Simulation summary

Crystal; Symmetry; Case; Theory; Remark; Result
InGaAl2N4; I-4; at 10 GPa; DFT (PBEsol); -; theoretical Eg 2.31 eV
SnSb2Te4; -; atomically thin sheet, biaxial in-plane strain ε = +3%; HSE06@PBE; doubtful: the k-points may have missed a band edge, or a crossing of bands; ionization potential 5.31 eV